Ba<sub>2</sub>SiO<sub>2</sub>S<sub>2</sub> (space group P2<sub>1</sub>/m, monoclinic) / r2SCAN / single-crystal elastic constant C44 18.6 GPa / single-crystal elastic constant C55 23.8 GPa / single-crystal elastic constant C66 22.3 GPa / single-crystal elastic constant C15 -5.0 GPa / single-crystal elastic constant C25 3.1 GPa / single-crystal elastic constant C35 6.4 GPa
Tm<sub>4</sub>RhIn (space group F-43m, cubic) / r2SCAN / single-crystal elastic constant C11 119 GPa / single-crystal elastic constant C12 46.5 GPa / single-crystal elastic constant C44 36.3 GPa
C12H14Cl4N4O2Pt (space group P-1) / r2SCAN+rVV10 / single-crystal elastic constant C11 64.8 GPa / single-crystal elastic constant C12 15.8 GPa / single-crystal elastic constant C13 18.5 GPa / single-crystal elastic constant C22 17.6 GPa / single-crystal elastic constant C23 13.5 GPa / single-crystal elastic constant C33 28.2 GPa
Na<sub>3</sub>Nd(BO<sub>3</sub>)<sub>2</sub> (space group P2<sub>1</sub>/c, monoclinic) / r2SCAN / single-crystal elastic constant C46 -6.3 GPa
V(BF4)2 (space group C2/m) / r2SCAN+U+rVV10 / single-crystal elastic constant C11 36.6 GPa / single-crystal elastic constant C12 12.7 GPa / single-crystal elastic constant C13 18.5 GPa / single-crystal elastic constant C22 20.4 GPa / single-crystal elastic constant C23 22.4 GPa / single-crystal elastic constant C33 84.8 GPa
GaSe<sub>2</sub> (space group P-1, triclinic) / r2SCAN+rVV10 / single-crystal elastic constant C44 14.9 GPa / single-crystal elastic constant C55 14.2 GPa / single-crystal elastic constant C66 8.3 GPa / single-crystal elastic constant C14 0.0 GPa / single-crystal elastic constant C15 -3.9 GPa / single-crystal elastic constant C16 0.2 GPa
Au<sub>7</sub>Al<sub>5</sub> (space group C2/m, monoclinic) / r2SCAN / single-crystal elastic constant C11 186 GPa / single-crystal elastic constant C12 113 GPa / single-crystal elastic constant C13 83.5 GPa / single-crystal elastic constant C22 112 GPa / single-crystal elastic constant C23 76.1 GPa / single-crystal elastic constant C33 136 GPa
SrMg2RhZn (space group P4/mmm) / r2SCAN / single-crystal elastic constant C11 114 GPa / single-crystal elastic constant C12 14.1 GPa / single-crystal elastic constant C13 23.8 GPa / single-crystal elastic constant C33 129 GPa / single-crystal elastic constant C44 9.2 GPa / single-crystal elastic constant C66 3.8 GPa
Sc<sub>3</sub>Rh<sub>2</sub>Zn (space group P4/mmm, tetragonal) / r2SCAN / single-crystal elastic constant C11 200 GPa / single-crystal elastic constant C12 83.0 GPa / single-crystal elastic constant C13 85.2 GPa / single-crystal elastic constant C33 164 GPa / single-crystal elastic constant C44 58.6 GPa / single-crystal elastic constant C66 58.6 GPa
Ca<sub>2</sub>La<sub>3</sub>Pt<sub>2</sub> (space group C2/m, monoclinic) / r2SCAN / single-crystal elastic constant C11 47.2 GPa / single-crystal elastic constant C12 25.6 GPa / single-crystal elastic constant C13 18.5 GPa / single-crystal elastic constant C22 76.2 GPa / single-crystal elastic constant C23 28.8 GPa / single-crystal elastic constant C33 63.7 GPa
C<sub>16</sub>H<sub>16</sub>Cl<sub>2</sub>N<sub>4</sub>O<sub>6</sub> (space group P-1, triclinic) / r2SCAN+rVV10 / single-crystal elastic constant C24 -2.9 GPa / single-crystal elastic constant C25 1.4 GPa / single-crystal elastic constant C26 -4.0 GPa / single-crystal elastic constant C34 -0.7 GPa / single-crystal elastic constant C35 -3.7 GPa / single-crystal elastic constant C36 -0.5 GPa
BaPtCuIn<sub>5</sub> (space group Imm2, orthorhombic) / r2SCAN / single-crystal elastic constant C44 30.3 GPa / single-crystal elastic constant C55 26.2 GPa / single-crystal elastic constant C66 41.8 GPa
Ca<sub>4</sub>As<sub>3</sub> (space group I-43d, cubic) / r2SCAN+rVV10 / single-crystal elastic constant C11 101 GPa / single-crystal elastic constant C12 25.3 GPa / single-crystal elastic constant C44 21.3 GPa
SrZr(AsO4)2 (space group P-3m1) / r2SCAN / single-crystal elastic constant C11 158 GPa / single-crystal elastic constant C12 81.2 GPa / single-crystal elastic constant C13 31.1 GPa / single-crystal elastic constant C33 102 GPa / single-crystal elastic constant C44 39.4 GPa / single-crystal elastic constant C14 16.2 GPa
HfCoC (space group P-62m) / r2SCAN / single-crystal elastic constant C11 415 GPa / single-crystal elastic constant C12 147 GPa / single-crystal elastic constant C13 174 GPa / single-crystal elastic constant C33 443 GPa / single-crystal elastic constant C44 171 GPa
Na4IrO4 (space group I4/m) / r2SCAN / single-crystal elastic constant C11 94.3 GPa / single-crystal elastic constant C12 20.6 GPa / single-crystal elastic constant C13 35.1 GPa / single-crystal elastic constant C33 110 GPa / single-crystal elastic constant C44 19.4 GPa / single-crystal elastic constant C66 43.5 GPa